Computed values

Compound, System, Functional, Remark, min. Co-Co bond distance [Å], Longest Co–Co bond [Å], Distance from surface Co to the bonded Cl atom of the adsorbate [Å], Distance from surface Co to the bonded Mo atom of the adsorbate [Å]
clean Co(0001), "surface Co atom (bonded to 9 Co, and to Cl and Mo of the adsorbate; 0.1 Å above the adsorbate-free surface's top heavy atom) beside the adsorbed product of the step MoCl4* → MoCl3* + Cl* (earlier: MoCl5 dissociates at its bond to Cl), coverage = 1.19/nm2", r2SCAN+rVV10, the product may have lower forms, 2.46, 2.53, 2.44, 3.04